At the DD-RSH-CAM level, ordered CuIn₀.₅Ga₀.₅S₂ [I-4] (+1.5% uniaxial strain along [110]) shows a computed min. direct gap of 2.220 eV.